Nb4N3 (space group I4/mmm), H at a vacancy trap on the Nb sublattice, lowest in energy of the symmetry-distinct Nb sites by PBEsol on rescaled r2SCAN geometries (remark: not checked against measurements) → log10 of the vacancy concentration per host atom required to trap 50% of the H at 100 °C -0.3, log10 of the vacancy concentration per host atom required to trap 50% of the H at 400 °C -0.6, log10 of the vacancy concentration per host atom required to trap 50% of the H at 800 °C -0.7
4H-carborundum, vacancy–sulfur complex (V_C–S_C), 4H polytype, charge +1, spin 1/2, on the hexagonal site of C and the quasi-cubic site of C, about Cs symmetry, nucleus: C with 4 Si at 1.87 to 2.01 Å, 3.46 Å from the atom with the most spin, mean of 2 alike by DD-PBE0 on HSE06 geometries → carbon-13 contact hyperfine coupling 34.4 MHz, ¹³C anisotropic hyperfine parameter b (A∥ = a + 2b) 4.61 MHz, integrated spin magnetization in the atom's Voronoi volume 0.048 electrons
SiHI2 adsorbate on a tetragonal MoSi2(112) slab with Si termination and a pre-existing I adlayer of 5.6 atoms nm⁻², 1.24 nm² surface supercell by rev-vdW-DF2 (remark: this method missed its lab check on clean surfaces; the surface itself rearranges; the layer rearranges into a higher form than its reference, and a lower one may exist; the search may have missed a lower arrangement of the layer) → formation energy E_f with respect to gaseous HI, SiH4 and H2 -1.45 eV
Be-substituted rocksalt CaO (2 Be_Ca per 16-f.u. cell), space group P-1, single quasi-random configuration, relaxed stress-free cell by r2SCAN+rVV10 (remark: not checked against measurements) → effective CN of Ca atoms 5.7, Δr_max(Ca) from the ideal site 0.23 Å, Δr_max(O) from the ideal site 0.46 Å